Compound	Space group	Case	Method	Calculated band gap Eg [eV]
Cd2CrAl3O8	R-3m	-	HLE17	2.7
AgCuIn	P-6m2	at 6 GPa	r²SCAN	0.0